{"compound": "K4ThO4", "space_group": "C2/m", "system": "(001) surface", "method": "r²SCAN", "E_vac − E_VBM [eV]": 1.61}